alpha-aluminum(III) oxide, Hf$_{Al}$-C$_{O}$ complex, charge 0, spin 1/2, about C1 symmetry, nucleus: O with 3 Al at 1.84 to 1.99 Å and 1 Hf at 2.06 Å, 4.05 Å from the atom with the most spin by DD-PBE0 on HSE06 geometries => ¹⁷O A$_{iso}$ -15.8 MHz, axial component of the ¹⁷O hyperfine tensor, (A∥ − A$_{iso}$)/2 -4.12 MHz, ¹⁷O quadrupolar coupling constant C$_{Q}$ 2.26 MHz, Voronoi spin population of the atom 0.022 electrons
monoclinic hafnium(IV) oxide, Y$_{Hf}$-Sc$_{Hf}$ complex, charge -1, spin 1/2, about C1 symmetry, nucleus: O with 3 Hf at 2.04 to 2.18 Å, 2.7 Å from the atom with the most spin by HSE06 (remark: this charge is never the stable one) => ¹⁷O A$_{iso}$ -10.3 MHz, axial component of the ¹⁷O hyperfine tensor, (A∥ − A$_{iso}$)/2 -8.95 MHz, Voronoi spin population of the atom 0.050 electrons, integrated s spin density inside the atomic PAW sphere 0.002 electrons, local p-channel spin population (PAW-sphere projection) 0.046 electrons